First-principles data

| formula | system | theory | remark | isotropic ¹⁷O hyperfine coupling [MHz] | principal ¹⁷O hyperfine value (smallest in size) [MHz] | principal ¹⁷O hyperfine value (middle in size) [MHz] | principal ¹⁷O hyperfine value (largest in size) [MHz] |
|---|---|---|---|---|---|---|---|
| amorphous InGaZnO₄ with a low mass density of 5.53 g cm⁻³ | O atom (neighbours Ga at 1.92 Å (which has 3 O), Zn at 1.99 Å (4 O), Zn at 2.13 Å (4 O), In at 2.25 Å (4 O); 2.93 Å from the defect) at an O vacancy holding one H (charge 0; as H on metal; the missing O was bonded to 2 In and 1 Ga; nearest metals Ga at 1.7 Å, In at 2.6 Å, Ga at 2.9 Å, Zn at 3.2 Å and Ga at 3.5 Å) | HSE06 on r²SCAN geometries | not checked against measurements; a learned potential made the glass; it may ionize in a larger cell; this form is never the stable one in HSE06 | -120 | -108 | -109 | -145 |